DFT results

silver aluminate (Pna2₁), -1% isotropic strain within the (001) plane / HSE06 / calculated bandgap 2.42 eV [experiment: unstrained AgAlO2 (orthorhombic β, Pna21): band gap 2.95 eV]
IrCo₄Ag (P3m1) / optB86b-vdW / calculated bandgap 0.00 eV
orthorhombic bismuth selenide (Pnma), under uniaxial strain of +1.5% in the [010] direction / SCAN+rVV10 / calculated bandgap 1.06 eV [experiment: unstrained Bi2Se3 (tetradymite, R-3m): band gap 0.27 eV (298 K)]
MgCd₇Te₈ (I4̄2m) / vdW-DF / calculated bandgap 1.01 eV
Ba₂BiAsO₆ (Fm3̄m) / HSE06 / calculated bandgap 2.62 eV
TaNb₂Ru₈Co (Cm), -1.5% isotropic strain within the (001) plane / SCAN / calculated bandgap 0.00 eV
Zr₂WAl (P4/mmm), fixed Ti₂WAl cell / PBEsol / calculated bandgap 0.00 eV
CdB₂Te₄ (I422), fixed PbB₂Te₄ cell / HSE06 / calculated bandgap 0.00 eV
cadmium diarsenide (I4₁22) / HSE06 / calculated bandgap 0.95 eV [experiment: band gap 1.0 eV (approximate value, crystalline)]
CrNiF6 (R-3), -2% biaxial strain in the (0001) plane / HSE06 / calculated bandgap 2.69 eV
SnPt₃Se₈ (C2/m), +3.38% [010]/[100] shear strain / rev-vdW-DF2 (remark: doubtful: it relaxed to a cell whose proportions differ from the given one's by over 8%) / calculated bandgap 0.00 eV
SrHfP₂O₈ (P3̄) / HSE06 / calculated bandgap 6.02 eV
MgGeF6 (P-31c) / SCAN / calculated bandgap 6.81 eV
Ta₈Pb (I4/mmm) / HSE06 / calculated bandgap 0.00 eV
CoPtNi2Si5 (Imm2), +4.5% biaxial strain in the (001) plane / r2SCAN / calculated bandgap 0.00 eV
TaS2 (R-3m), at 4 GPa / M06-SX / calculated bandgap 0.00 eV